RPBE at r²SCAN's lattice gives the point defect H_{i} in fluorite CaF2 (q = -1, m3̄m (Oh) symmetry) a ⟨d(H–F)⟩ over 8 F neighbors of the defect H of 2.500 Å.